α-cristobalite SiO2(101) with 4.9 NH2 per 100 Å², etch step (*O)2SiF2 + H2O(g) → (*O)SiF2(OH) + *OH (H2O breaking the Si-O back bond; once the site has reacted with 1 HF), in-plane cell area of 1.63 nm² by RPBE//r2SCAN+rVV10 (remark: not checked against measurements; the surface is metastable, as it has a lower form) -> adsorption energy before reaction (negative if bound) -0.08 eV, reaction energy (from the separated reactants to the product) 0.61 eV, reaction energy (from the separated reactants to the product, at the best site found) 0.01 eV
Si(100)-(2×1), with one H on each dimer atom, reaction Si-H* + Zr(NEtMe)4 → Si-Zr(NEtMe)3* + HNEtMe (ligand exchange on a hydrogen-ended surface), 1.18 nm² cell by r2SCAN+rVV10 (remark: not checked against measurements) -> adsorption energy before reaction (negative if bound) -0.83 eV, reaction energy (from the separated reactants to the separated products) -0.27 eV, reaction energy (from the separated reactants to the separated products, at the best site found) -0.35 eV, reaction energy (from the separated reactants to the adsorbed products, before desorption) -0.64 eV, desorption energy of the gaseous product 0.37 eV
Ge(111), with one H on each top Ge atom, reaction Ge-H* + InMe3 → Ge-InMe2* + CH4 (ligand exchange on a hydrogen-ended surface), 1.25 nm² cell by r2SCAN+rVV10 (remark: not checked against measurements) -> adsorption energy before reaction (negative if bound) -0.43 eV, reaction energy (from the separated reactants to the separated products) -1.44 eV, reaction energy (from the separated reactants to the adsorbed products, before desorption) -1.64 eV, desorption energy of the gaseous product 0.20 eV